Q: What does r2SCAN+rVV10 give for a vacuum-separated Hf0.5Zr0.5O2 (010) slab containing 6 cation planes and constructed from the non-centrosymmetric orthorhombic structure (space group Pca2_1) (polar axis c, Hf and Zr in alternate planes, 2×1 cell, bare, doped with 1 La for Hf and 1 interstitial H per 53 Å² cell, dopants in the second cation layer) (remark: not checked against measurements)?
A: The mean effective coordination number of La is 6.6, the mean bond length of La is 2.428 Å, the mean Bader charge of La is 2.17 e, the shortest distance from La to H is 3.05 Å and the mean change in the bond vectors far from the dopants is 0.02 Å.